Simulation summary

SrMg4 (I4/m), (110) facet, 15.2 Å thin film; PBEsol; E_vac − EF: 3.70 eV
NbWS2Te2, P substituting for S (next to 2 Nb and 1 W) in a sheet, 1 in 12; SevenNet-0 (machine-learned potential); ΔE_sub: 0.85 eV
Ti3Pt5Ag4 (Cm); PBEsol+DMFT; computed bandgap energy: 0.00 eV
CaBe2Ge2-type ThCo2P2, Bi_{P} defect (4-fold site), site fraction 1/12; r2SCAN+rVV10; density of electronic states g(E) within roughly 0.4 eV on either side of the Fermi level: 0.369 states/eV per atom; electron spin polarization in an energy window around EF: 4.85 %; total spin moment ms of the cell: 4.234 μB; largest single-site spin moment (m_max): 1.002 μB